Simulation summary

| Compound | Space group | Case | Method | Remark | Formation enthalpy [eV] |
|---|---|---|---|---|---|
| Ti3Nb3Ge2Si | P31m | neutral Nb-on-Ti antisite, 27-atom cell, from the pure elements | r2SCAN meta-GGA | - | 0.80 |
| Ba2Pt8As | Cm | neutral Ba vacancy, 33-atom cell, from the pure elements | SG4 | doubtful: it includes the strain energy of another functional's geometry | 5.23 |
| monoclinic La₂Cr₂C₃ | C2/m | neutral lanthanum monovacancy, 28-atom supercell, elemental reference states | DFT (PBEsol) | - | 2.75 |
| trigonal Au₃Ag₇Sn | P3m1 | neutral silver on the gold site, 33-atom supercell, elemental reference states | MACE-MPA-0 (machine-learned potential) | - | 0.10 |
| In6SSe8 | Cm | neutral Se vacancy (site 3 of 8), 45-atom cell, from the pure elements | r2SCAN meta-GGA | doubtful: it includes the strain energy of another functional's geometry | 1.46 |
| orthorhombic Zr₄InN₂ | Cmcm | neutral nitrogen monovacancy, 28-atom supercell, elemental reference states | r²SCAN+SOC | doubtful: it includes the strain energy of another functional's geometry | 4.29 |
| rhombohedral Sc₄Zn₃Si | R3̄m | neutral zinc monovacancy (next to 8 Sc and 6 Zn), 32-atom supercell, elemental reference states | HSE06 hybrid DFT | doubtful: it includes the strain energy of another functional's geometry | 2.11 |
| monoclinic InGa₃P₃As | Cm | neutral phosphorus monovacancy (site 1 of 4), 32-atom supercell, elemental reference states | DFT (PBEsol) | - | 3.53 |
| Mo8P5 | Pm | neutral Mo vacancy (site 5 of 8), 26-atom cell, Mo-rich | HSE06 hybrid DFT | doubtful: it includes the strain energy of another functional's geometry | 1.65 |
| Ge5S2Se2Te | Cm | neutral Ge vacancy (site 5 of 5), 30-atom cell, from the pure elements | HSE06 hybrid DFT | doubtful: it includes the strain energy of another functional's geometry | -0.04 |
| trigonal Fe₅Rh | P3̄m1 | neutral rhodium monovacancy, supercell of 36 atoms, under iron-rich conditions | DFT (PBEsol) | - | 2.45 |
| monoclinic Sr₂ZnIn₂ | C2/m | neutral zinc monovacancy, 30-atom supercell, elemental reference states | DFT (PBEsol) | - | 1.09 |
| monoclinic BaGeAs₂O₈ | C2/m | neutral oxygen monovacancy (site 1 of 3), 36-atom supercell, elemental reference states | r2SCAN meta-GGA | doubtful: two programs disagree under PBEsol | 2.44 |
| trigonal ordered CdS₀.₈₇₅Se₀.₁₂₅ | P3m1 | neutral sulfur monovacancy (site 5 of 7), 48-atom supercell, elemental reference states | DFT (PBEsol) | doubtful: two programs disagree under PBEsol | 2.69 |
| orthorhombic TiNbW₂N₄ | Amm2 | neutral tungsten monovacancy (site 1 of 2), 24-atom supercell, elemental reference states | r2SCAN meta-GGA | - | 1.32 |
| orthorhombic PtPdAl | Pnma | neutral aluminum monovacancy, 24-atom supercell, elemental reference states | rev-vdW-DF2 | doubtful: it includes the strain energy of another functional's geometry | 3.17 |
| tetragonal Ge₂Si | I4₁/amd | neutral silicon monovacancy, supercell of 30 atoms, under germanium-rich conditions | r2SCAN meta-GGA | - | 3.23 |
| tetragonal BaAu₃Si | I4mm | neutral gold monovacancy (9-fold site), 25-atom supercell, elemental reference states | vdW-DF-C09 | doubtful: it includes the strain energy of another functional's geometry | 1.26 |
| tetragonal MgHfRh₄Zn₂ | P4/mmm | neutral hafnium monovacancy, 32-atom supercell, elemental reference states | SevenNet-l3i5 (machine-learned potential) | - | 4.66 |
| tetragonal AgAlO₂ | I4̄2d | neutral silver self-interstitial, 32-atom supercell, elemental reference states | HSE06 hybrid DFT | doubtful: it includes the strain energy of another functional's geometry | 3.92 |
| rhombohedral Ca₄PdAu₂Ag | R3̄m | neutral palladium monovacancy, 32-atom supercell, elemental reference states | HSE06 hybrid DFT | doubtful: it includes the strain energy of another functional's geometry | 1.48 |
| rhombohedral Cs₄BeP₂ | R3̄m | neutral beryllium monovacancy, 28-atom supercell, elemental reference states | HSE06 hybrid DFT | doubtful: it includes the strain energy of another functional's geometry | 1.64 |
| Y3Pd2Si3 | P21/m | neutral Si vacancy (4-fold site), 32-atom cell, from the pure elements | PET-OMat-S (machine-learned potential) | - | 2.09 |
| hexagonal SrRh₄Ga₆ | P6̄m2 | neutral gallium self-interstitial, 33-atom supercell, elemental reference states | MACE-MPA-0 (machine-learned potential) | - | 1.11 |
| tetragonal TiRhCo₂ | P4/mmm | neutral titanium monovacancy, 32-atom supercell, elemental reference states | r²SCAN+rVV10 | doubtful: the cells may be in different spin or electronic states, so their differences needn't come from the stated change | 0.69 |
| monoclinic Sc₄BiAsSe₂ | P2/m | neutral scandium monovacancy (next to 1 As, 2 Bi and 3 Se), 32-atom supercell, elemental reference states | SevenNet-l3i5 (machine-learned potential) | - | 1.80 |
| rhombohedral CuZn₂GaSe₄ | R3m | neutral gallium monovacancy, 32-atom supercell, elemental reference states | r2SCAN meta-GGA | - | -0.33 |
| monoclinic Fe₃Co₂Pt₃Ni₄ | Pm | neutral nickel monovacancy (next to 2 Co, 4 Fe and 6 Ni), 24-atom supercell, elemental reference states | r2SCAN meta-GGA | doubtful: it includes the strain energy of another functional's geometry | 2.02 |
| hexagonal Mg₁₅Si | P6̄m2 | neutral nitrogen interstitial, supercell of 48 atoms, under silicon-rich conditions | revTPSS | doubtful: it includes the strain energy of another functional's geometry | -1.40 |
| cubic Mn₃Fe₈Si₅ | Pm3̄m | neutral silicon on the iron site, 32-atom supercell, elemental reference states | r²SCAN+rVV10 | doubtful | 1.20 |
| LiZrRhPb | F-43m | neutral Zr vacancy, 32-atom cell, from the pure elements | MACE-MPA-0 (machine-learned potential) | - | 1.29 |
| TiSnSSe3 | - | neutral S vacancy (3-fold site) in a sheet, 36-atom cell, from the pure elements | SevenNet-l3i5 (machine-learned potential) | - | 0.83 |